formula; space group; case; theory; remark; result
anatase (TiO₂); -; defect pair of substitutional N on the O site and substitutional Y on the Ti site, charge +1, spin 1/2, about Cs symmetry, nucleus: O with 3 Ti at 1.91 to 1.99 Å, 2.7 Å from the atom with the most spin, mean of 2 alike; PBEsol on HSE06 geometries; the sign means little, as η is near 1; quadrupole coupling eQVzz/h of ¹⁷O -0.67 MHz
gaseous GaMe3(CO); -; name: carbonyltrimethylgallium; G0W0@ωB97X-D3(BJ)//ωB97X-D3(BJ); -; binding energy of occupied level 1 (counted from the highest, with levels of like energy grouped) 9.6 eV
Zr(CH₃)₂(ads) → Zr(CH₃)(ads) + CH₃(ads) on Al-terminated ZrAl3-type ZrAl₃(110); -; -; harmonic transition-state theory on r2SCAN+rVV10//rev-vdW-DF2; "the same calculation in rev-vdW-DF2 missed its lab check on barriers; the saddle has no imaginary mode on a rigid slab"; "log10 of the forward rate constant in s⁻¹ (200 °C) 2.8; log10 of the forward rate constant in s⁻¹ (300 °C) 4.8; log10 of the forward rate constant in s⁻¹ (400 °C) 6.3; log10 of the backward rate constant in s⁻¹ (300 °C, per site at unit coverages) 7.4"
[Ge(OH)₆]2- + C₄H₆O₅ = [Ge(C₄H₃O₅)(OH)₃]2- + 3 H₂O (aqueous); -; ligand, in any protonation state: L-malate; r2SCAN-D4/SMD//B3LYP-D4 with no outer waters; not checked against measurements, and ωB97M-V/SMD's mean absolute error on binding constants is 9.3 log units; log10 of the equilibrium constant at 25 °C 24.7
YCoGe₂; Cmcm; monocrystalline with (110) top facet, current flow in the plane of that facet and normal to [001], zero surface specularity; r2SCAN + a Boltzmann size-effect model; "not checked against measurements; its bulk resistivity comes from a calculation that missed its lab check"; "square-wire resistivity at 295 K (5 nm wide) 153 μΩ cm; square-wire resistivity at 295 K (10 nm wide) 102 μΩ cm; square-wire resistivity at 295 K (20 nm wide) 76.9 μΩ cm"
polar orthorhombic (Pca21) ZrO₂ with Ce on 12.5% of the cation sites; -; ε_xx = ε_yy = -2% referred to the polar phase's (111) plane, this phase's own lowest-energy orientation, one SQS realization, Zr₂₈Ce₄O₆₄; PBEsol; not checked against measurements; "shortest edge of the pseudocubic cell 5.081 Å; middle edge of the pseudocubic cell 5.106 Å; longest edge of the pseudocubic cell 5.238 Å"
unsupported 8-cation-layer Hf₀.₅Zr₀.₅O₂ (011) slab cleaved from the monoclinic P21/c phase; -; alternating Hf/Zr layers, 1 × (3 O → 2 N) substitution per face per 38 Å² cell; r2SCAN+rVV10; not checked against measurements; "mean cation Bader charge in cation layer 7 (counted from the face with the higher vacuum level) 2.56 e; mean cation Bader charge in cation layer 8 (counted from the face with the higher vacuum level) 2.44 e"
WCl₆ + (CH₃)₃CNH₂ → W((CH₃)₃CNH)Cl₅ + HCl (protonolysis, gas phase); -; -; PW6B95-D3(BJ)//ωB97X-D3(BJ); the same calculation in ωB97M-V missed its lab check on transition metals' reaction enthalpies; reaction enthalpy at 298 K -9.7 kJ/mol